{"compound": "Sb2O2Se", "space_group": "I4/mmm", "method": "GGA-PBEsol", "C44 [GPa]": 2.04, "Poisson's ratio (Hill)": 0.395}
{"compound": "wurtzite InN", "space_group": "P63mc", "method": "PBEsol on HSE06 bands with spin–orbit coupling", "isotropic average of the electron mobility at room temperature [cm² V⁻¹ s⁻¹]": 6073, "ab-plane electron mobility μe at room temperature [cm² V⁻¹ s⁻¹]": 6246, "c-axis electron mobility at room temperature [cm² V⁻¹ s⁻¹]": 5727, "electron mobility μe in the loading direction at room temperature [cm² V⁻¹ s⁻¹]": 6246, "average μe perpendicular to the stress direction at room temperature [cm² V⁻¹ s⁻¹]": 5986, "μp at room temperature (isotropic average) [cm² V⁻¹ s⁻¹]": 54.29, "experimental value": "electron mobility = 3100 cm²/(V s) (300 K), electron mobility = 3100 cm²/(V s) (300 K, Hall mobility, relatively pure samples), electron mobility = 3200 cm²/(V s) (wurtzite, 298 K, low doping), hole mobility = 30 cm²/(V s) (wurtzite, 300 K)"}
{"compound": "Ga5P3As2", "space_group": "I-4m2", "method": "HSE", "calculated lowest direct band-gap energy E_dir [eV]": 2.082, "experimental value": "GaP0.6As0.4 (alloy, F-43m): smallest direct gap = 2.16 eV (polycrystal, 1e+17 carriers per cm³, 300 K, electroreflectance)"}
{"compound": "RbSnInBr4Cl2", "space_group": "C2", "system": "-0.8% biaxial strain in the (001) plane", "method": "r²SCAN", "mean high-frequency relative permittivity": 3.167, "direction-averaged n(0)": 1.780}